First-principles data

Bi2RuFeO6 (R3); r2SCAN meta-GGA; magnetic moment 0.48 μB per atom
MgMn4O8 (R-3m); DFT (PBE); magnetic moment 0.77 μB per atom
MoVS3Te (P3m1), biaxially strained by +1.2% in the (0001) plane; PBE+D3(BJ); magnetic moment 0.11 μB per atom
FeGe2 (Fmmm), +2% biaxial strain in the (110) plane, other dimensions held; DFT (PBEsol); magnetic moment 0.00 μB per atom
Fe3Co2Ni7 (Pmmm); DFT (PBE); magnetic moment 1.30 μB per atom
Mn2CoNi (Pmmm), biaxially strained by -2% in the (001) plane; AM05; magnetic moment 0.00 μB per atom
CrNbO4 (I-4m2); DFT (PBEsol); magnetic moment 0.49 μB per atom
MgGdCo4 (F-43m); WC (remark: not the ground state); magnetic moment 1.87 μB per atom